Computed values

Ga2Al2Te3Se3 in No. 8 was studied in rVV10, where its mean atomic volume equals 27.0 Å3/atom. Within PBEsol, V5Cu in No. 65 is found to have a density of electronic states g(E) within roughly 0.2 eV on either side of the Fermi level of 1.209 states/eV per atom, a modulus of rigidity (Hill average) of 55.99 GPa, an E_Hill of 153.1 GPa, a Poisson's ratio (Voigt–Reuss–Hill average) of 0.367, a longitudinal sound speed in the polycrystalline material of 6.200 km/s and a polycrystalline transverse sound velocity of 2.839 km/s.